DFT results

InMnOSe in P4/nmm by PBEsol → magnetic moment 0.88 μB/atom
CuFeCl₃Br in P1 by r²SCANh → magnetic moment 0.00 μB/atom
CrPt₄Ni₃ in I4/mmm by TM → magnetic moment 0.59 μB/atom
Fe2Ga in P-3m1 by r²SCAN → magnetic moment 1.67 μB/atom
WV₂O₆ in P4₂/mnm, +1.5% strain along the [100] axis, no transverse cell relaxation by PBEsol → magnetic moment 0.40 μB/atom
Co₅Pd₄Ni in P3m1, uniaxial strain ε = -1% along [11̄00] by PBEsol (remark: doubtful) → magnetic moment 1.08 μB/atom
PtPdFe₃ in I4mm by r²SCAN → magnetic moment 1.86 μB/atom
CoPt2Cu2 in P-3m1, on the lattice of CoNi2Cu2 by PBEsol → magnetic moment 0.36 μB/atom